{"compound": "monoclinic Ca₃Sn₅GeP₆", "space_group": "No. 8", "method": "r²SCAN+rVV10", "mean bond length at the Ge site for 3-fold coordination [angstrom]": 2.519, "mean bond length at the Sn site for 3-fold coordination [angstrom]": 2.685}
{"compound": "orthorhombic Sc₄Zn₆SiGe", "space_group": "No. 42", "method": "r²SCAN", "mean bond length at the Ge site for 3-fold coordination [angstrom]": 2.474}
{"compound": "monoclinic Cs₂SrGe₂Se₄", "space_group": "No. 12", "method": "r²SCAN", "mean bond length at the Ge site for 3-fold coordination [angstrom]": 2.599}